Calculations on GaNb7O12 (gallium niobium oxide) [#1] with DFT-r2SCAN yield a V/N of 11.3 Å³/atom.
Calculations on BaCuP [P63/mmc] with r2SCAN+rVV10 yield a magnetization M of 0.00 Bohr magnetons per atom.
Calculations on ReRuOs2 [Cmcm] with DFT-r2SCAN yield a modulus of elasticity in shear of 253 GPa and a Young modulus of 627 GPa.
With DFT-r2SCAN, we obtain for RbK3Cu12Se8 [R-3m] a magnetization M of 0.00 Bohr magnetons per atom.
With DFT-r2SCAN, we obtain for Ag4Hg4V3O16As [#5] a density ρ of 7.04 g/cm³, an energy relative to competing phases of 2 meV per atom and a cohesive energy of 4.01 eV per atom.
With DFT (LDA), we obtain for SrCa2CuZn2Si3 [Cmcm] a modulus of elasticity in shear of 45 GPa and a Young modulus of 111 GPa.
Calculations on the (110) Zn4PS2Br surface [#31] with DFT-r2SCAN yield a surface formation energy of 0.32 J/m2.
With DFT-r2SCAN, we obtain for the (001) ThScYCsTe2 surface [#99] a surface formation energy of 0.22 J/m2.
With DFT-r2SCAN, we obtain for the (12-32) surface of Ti6Ru6OsAl [R-3] a surface formation energy of 3.12 J/m2.
Calculations on KCa6O8 [#14] with r2SCAN+U yield an average surface energy γ_avg of the Wulff particle of 0.27 J/m2, a relative area of the most exposed facet family in the Wulff construction of 69 %, a Wulff shape flatness of 4.46, an elongation of the Wulff shape of 1.03, a sphericity of the equilibrium crystal shape of 0.62 and a formation energy of a 5 nm nanoparticle of -2.741 eV per atom.
Calculations on NH4Cu2Mg2Br7 [#7] with DFT-HSE06 yield a calculated Eg (direct) of 3.55 eV.
With r2SCANh, we obtain for Ca16La7AlSb8O48 [P1] a calculated Eg (direct) of 4.60 eV and a density ρ of 5.12 g/cm³.